First-principles data

DFT (r2SCAN) run on Ce3YAu8In4 in R-3m, No. 166 finished: theoretical band-gap energy = 0.00 eV
hybrid DFT (HSE06) run on Cu2AlBS4 in I-4, No. 82 finished: theoretical band-gap energy = 3.00 eV
r2SCAN0 run on Ba23Sr8PdO32 in P4/mmm, No. 123 finished: theoretical band-gap energy = 3.48 eV
DFT (r2SCAN) run on Pt2B in P6_3/mmc, No. 194 finished: theoretical band-gap energy = 0.00 eV